Computed values

DFT-PBEsol gives Sr<sub>4</sub>AlGa<sub>3</sub>O<sub>10</sub> (Fmm2, orthorhombic) (on the lattice of Ca4AlGa3O10) a lowest optical-branch frequency at the BZ center (negative for an imaginary mode) of 125.2 cm^-1, a mean clamped-ion dielectric constant of 3.868 and a n<sub>∞</sub> (orientational average) of 1.967.